Simulation summary

Crystal	Space group	System	Functional	Remark	Electron spin dipole-dipole part of the fine-structure parameter D [MHz]	Absolute value of the rhombic ZFS parameter E (spin-spin part) [MHz]
4H-silicon carbide	P63mc, no. 186	missing Si atom paired with F in an interstitial position, 4H polytype, Si(h) site, q = 0, S = 3/2, symmetry ~Cs	HSE06 hybrid DFT	such values missed their lab check; a state with opposed spins is lower; not HSE06's ground state; not corrected for spin contamination; values under 150 MHz may be the supercell's	1307	12